Computed values

rev-vdW-DF2 gives Pd in place of one Si atom 1.9 Å below the Si-terminated NbSi2(10-12) surface a z(Pd) − z(top atoms of clean surface) of -1.90 angstrom, a Pd displacement from the ideal lattice site of 0.09 angstrom, a shortest d(Pd–Si) of 2.50 angstrom, a shortest d(Pd–Nb) of 2.70 angstrom, a q_Bader(Pd) of -0.85 e and a largest atomic displacement in the host lattice of 0.16 angstrom.
harmonic transition-state theory on rev-vdW-DF2 gives surface step Mo(N(CH3)2)4(NH3)* → Mo(N(CH3)2)4* + NH3*, β-Mo2N(001), Mo/N termination (remark: this method missed its lab check on barriers; the program warned about an electronic state; the barrier may be far too high, as the path may not begin at the reactant's lowest pose; no saddle, as the path falls straight to the products; further bonds break past the saddle) a base-10 logarithm of the per-site reverse rate constant in s⁻¹ at 300 °C and unit coverages of 0.9.
LAK with a full core hole on r2SCAN geometries gives an O atom (neighbours Zn at 2.00 Å (which has 4 O), In at 2.14 Å (5 O), In at 2.19 Å (5 O), In at 2.23 Å (7 O)) in amorphous In-Zn oxide (In:Zn = 5:1) (defect-free, quenched sample 3, 1 eV broadening, energy scale calibrated to ZnO's measured peak) (remark: not checked against measurements; a learned potential made the glass) an O K-edge XAS peak cross-section (1st of 3 peaks) of 1.07 Mb, an O K-edge absorption cross section at the 2nd of 3 peaks of 0.79 Mb and an O K-edge absorption cross section at the 3rd of 3 peaks of 0.41 Mb.
TASK gives the C_Si point defect near the interface of SiO2 on Si3N4 (1.8 Å into the amorphous SiO2 from interface 2, at a site bonded to 1 N + 3 O) (remark: one site in one model; a metastable level in HSE06; includes a wider rearrangement of the stack; its depth differs with its charge; the same calculation in HSE06 missed its lab check) an ε(-1/-2) − E_VBM, a-Si3N4 of 1.76 eV.
vdW-DF2 predicts that SiH2Cl2 adsorbed on bare Re(0001) (coverage 0.95 per nm², reacted: split into SiH2Cl (on Re) and Cl (on Re), 1 Si-Cl bond opened) (remark: the same calculation in r2SCAN+rVV10 missed its lab check; other products may be lower) has an adsorption energy of the reacted state relative to the gas-phase molecule (negative if exothermic) of -1.37 eV.
r2SCAN+rVV10 predicts that a gain peak (mostly the rock of CH3 bonded to N; the lower in wavenumber of 2 such) in the infrared difference spectrum (after less before, reacting groups only, field normal to the surface, 20 cm-1 line width) of the step SiMe3(NMe2) → SiMe3* + NMe2* on (-111)-oriented monoclinic HfO2 with a bare surface (1.3 nm² cell) (remark: such values missed their lab check in r2SCAN+rVV10; the product may have lower forms) has a harmonic frequency of 1120 cm-1.
LAK on r2SCAN geometries gives an O atom (bonded to 1 In, 1 Ga and 1 Zn; 3.60 Å from the defect) at an O vacancy with one H 3.5 Å away (charge -1; as H on metal; the missing O was bonded to 2 In and 1 Zn; the metals nearest to the vacant site are In at 1.6 Å, Zn at 1.7 Å, Zn at 1.8 Å, In at 3.6 Å and Zn at 4.0 Å) in amorphous In-Ga-Zn-O (In:Ga:Zn = 2:1:2) (remark: such values missed their lab check; a learned potential made the glass; metals trap two of the electrons, and in HSE06 such forms are almost never as stable as charge +1) a ¹⁷O C_Q of 4.10 MHz.
rev-vdW-DF2 predicts that RhCl(CO) on O-precovered Rh(211) (15.0 O/nm²) (1.07 nm² cell) (remark: the surface itself rearranges; the layer rearranges into a higher form than its reference, and a lower one may exist; the search may have missed a lower arrangement of the layer) has a shortest Rh(adsorbate)–Rh(surface) bond length of 3.05 angstrom, an intramolecular Rh–C bond length of the adsorbed species of 1.86 angstrom, an intramolecular C–O bond length of the adsorbed species of 1.14 angstrom and an intramolecular Rh–Cl bond length of the adsorbed species of 2.30 angstrom.